| Formula | Space group | Theory | Remark | Mixing energy relative to LaRu<sub>2</sub>Si<sub>2</sub>N and LaRu<sub>2</sub>Ge<sub>2</sub>N in the I4/mmm structure [meV atom⁻¹] |
|---|---|---|---|---|
| tetragonal LaRu<sub>2</sub>SiGeN | I4mm | vdW-DF2 | doubtful: it includes the strain energy of another functional's geometry | 1.247 |